| crystal | space group | system | theory | result |
|---|---|---|---|---|
| RbAsCl3F | P1, no. 1 | -4.5% (001) biaxial strain | DFT (PBEsol) | softest optical mode frequency at q = 0 (negative if unstable) 54.07 cm⁻¹; ε∞ (isotropic average) 2.889; long-wavelength index of refraction (isotropic average) 1.700 |
| Mg4InGaNb2N8 | Pm | - | DFT (PBEsol) | atomic volume 13.1 Å3/atom |